With transition-state theory on r2SCAN+rVV10, we obtain for tricarbonyl(trimethylenemethane)ruthenium adsorbed on a full inhibitor layer of trimethylamine (bound by NMe3 → C3H8N* + ½ H2; 3.2 per nm²), less one molecule per cell, on Ru(0001) (clean surface) (at a gas pressure of 10 Pa, in a 1.57 nm² simulation cell) (remark: not checked against measurements; it binds more strongly between the inhibitors; with estimated vibrations) a log10 of the equilibrium fractional coverage of the molecular (non-dissociated) precursor state at 250 °C, ignoring its reactions of -6.6.
Calculations on an inhibitor layer of pyrrole (bound by pyrrole + OH* → C4H4N* + H2O) on amorphous Al2O3 with 7.2 OH/nm² (simulation cell cross-section 1.11 nm²) with optB88-vdW//r2SCAN+rVV10 (remark: r2SCAN+rVV10 missed its lab check on layers' densities and losses; one patch of a glass that a learned potential made; sensitive to the site; the slab has a lower form; this layer may not form) yield a θ_sat, until sites run out or further molecules gain over 0.6 eV less than the first of 2.7 molecules per nm².
With HSE06 on r2SCAN geometries, we obtain for SnO2 (tetragonal, P42/mnm) with 4.17% Ti occupancy of the Sn site (1.1×10²¹ cm⁻³) (neutral dopants in a periodic supercell, undoped r2SCAN lattice parameters, without SOC) (remark: not checked against measurements) a mean energy of the second-lowest Ti d level in the conduction band (above the valence band edge) of 4.78 eV, a bottom of the second-lowest Ti d level in the conduction band (above the valence band edge) of 4.66 eV, a top of the second-lowest Ti d level in the conduction band (above the valence band edge) of 4.87 eV, a filling of the second-lowest Ti d level in the conduction band of 0.0 % and a share on Ti of the second-lowest Ti d level in the conduction band of 82 %.
Calculations on a substrate-free layer, 1.26 nm thick, parallel to the (10-10) plane of tungsten carbide (P-6m2, No. 187) (10-atomic-layer slab, asymmetrically terminated, topmost layer C) with PBEsol + non-self-consistent spin-orbit coupling on rescaled r2SCAN geometries (remark: functionals differ widely on its moments) yield a density of states at the Fermi level of 0.360 states/(eV atom).
Calculations on a pair of neutral Hf and Au atoms in vacuum (state: lowest found, energy reference: free atoms) with scalar-relativistic LDA (remark: not checked against measurements) yield an interaction energy at a separation of 1 Å of 293.9 eV.
With B3LYP-D4/C-PCM, we obtain for the aqueous cleavage of the Si-O bond of Si(C3H7)(OH)2-OSiH3 (a cluster model of a low-k film or a silane's monolayer) by HF (associative pathway, 3 additional explicit waters, etchant concentration 1 mol/L) (remark: this method missed its lab check) a ΔG(lower → upper point) at T = 25 °C using the barrier-determining pair from ωB97M-V of 73.3 kJ mol⁻¹.
Calculations on Na at an interstitial site in ordered inverse spinel zinc orthostannate (P4122, No. 91) with DD-RSH-CAM yield a dNN(Na–O) at q = +1 of 2.11 Å.
Calculations on a vacant B site in cubic boron nitride (charge -2, spin 1/2, about C3v symmetry, nucleus: B with 4 N at 1.56 to 1.57 Å, 2.86 Å from the atom with the most spin, mean of 3 alike) with r2SCAN on HSE06 geometries (remark: in a test radical the isotropic part was over 25% off the all-electron value) yield an isotropic ¹¹B hyperfine coupling constant of -2.66 MHz and a ¹¹B anisotropic hyperfine constant b (A∥ = a + 2b) of 0.75 MHz.
With r²SCAN, we obtain for H-doped ZnO (P63mc, 2.08% of O sites substituted, 8.8×10²⁰ cm⁻³) (neutral dopants in a periodic supercell, lattice constants fixed at the undoped r2SCAN values, 3m site symmetry, without SOC) (remark: not checked against measurements; another form is close in energy, and other methods may prefer it) a dopant-induced VB edge shift (host-core reference) of -0.035 eV, an unfolded weight at the valence band edge Ev of 91 %, a H character at the top of the valence band of 0.0 %, a ΔE_CBM (doped minus undoped, host cores aligned) of 0.136 eV, a spectral weight PKm(k) of the conduction band edge state of 96 % and a H share of the CB edge of 2.1 %.
With r²SCAN, we obtain for nickel monoboride (Cmcm, No. 63) (remark: not checked against measurements) a Ni s-orbital share of the PDOS at EF of 1 %, a Ni p-state weight in the summed PDOS at EF of 2 %, a Ni d-state weight in the summed PDOS at EF of 63 %, a B s-orbital share of the PDOS at EF of 4 % and a B p-state weight in the summed PDOS at EF of 30 %.
With transition-state theory on rev-vdW-DF2//r2SCAN+rVV10, we obtain for the reaction [CHO2]* + HfCp(NMe2)3 → NMe2* + [CHO2]Hf(C5H5)(NMe2)2* (HfCp(NMe2)3 = (cyclopentadienyl)tris(dimethylamido)hafnium) at a full inhibitor layer of HCOOH (bound by HCOOH + OH* → CHO2* + H2O; 6.7 per nm²), less one molecule per cell, on amorphous HfO2 with 6.7 OH/nm² (at a gas pressure of 10 Pa, in a 1.19 nm² simulation cell) (remark: not checked against measurements; from a constrained structure, not a true saddle; one patch of a glass that a learned potential made; the top may be a constrained point on the way into the layer; with estimated vibrations) an Arrhenius activation energy at 250 °C, relative to the adsorbed state of 0.57 eV, a log10 of the surface reaction rate constant relative to the adsorbed state, k in s⁻¹, T = 250 °C of 2.6, a log10 kr (reverse reaction, kr in s⁻¹) at 250 °C of 4.9 and a base-10 logarithm of the per-site forward rate in s⁻¹ at 250 °C, assuming no reverse reaction of -5.4.
Calculations on the reaction RhCl(CO)2* + Si* → Rh(CO)2* + SiCl* on the Rh(111) surface with optB88-vdW//rev-vdW-DF2 (remark: the same calculation in rev-vdW-DF2 missed its lab check) yield an Ea relative to separately adsorbed reactants of 0.39 eV.
Calculations on wurtzite Al0.67Sc0.33N with Mg on 8.33% of the cation sites and Hf on 8.33% of the cation sites (stress-free, one quasi-random Al24Sc16Hf4Mg4N48 cell) with r²SCAN yield a longitudinal sound velocity v33^D of 7.41 km/s.
Calculations on Mg/Hf co-substituted wurtzite Al0.75Sc0.25N with cation-site fractions of 4.17% Mg and 4.17% Hf (zero external stress, random alloy modelled by one Al32Sc12Hf2Mg2N48 SQS) with r2SCAN+rVV10 (remark: not checked against measurements) yield a lattice parameter a of 3.254 Å and a unit-cell dimension along the c axis of 5.005 Å.
Calculations on the etch step (*Si)2(*SiF)SiF + HF(g) → (*Si)(*SiF)SiF2 + *SiH (HF breaking the Si-Si back bond; biaxially strained by -2%) on dimerized Si(100)-(2×1) with one terminal Si-F bond per dimer atom (supercell cross-section 1.14 nm²) with RPBE//r2SCAN+rVV10 (remark: not checked against measurements) yield an E_ads = E(surface + reactant) − E(surface) − E(reactant) of 0.04 eV and a relative energy of the product (separated reactants = 0) of -0.19 eV.
Calculations on oxygen vacancy in amorphous mixed In–Ga oxide, metal ratio In:Ga = 3:1 (Fermi energy at EC, chemical potential set by ½O2) with HISS (remark: a learned potential made the glass; not checked against measurements) yield a SD over samples of the formation energy at the ground-state site, q = +2 of 0.28 eV and a SD over samples of the formation energy at the ground-state site, q = 0 of 0.13 eV.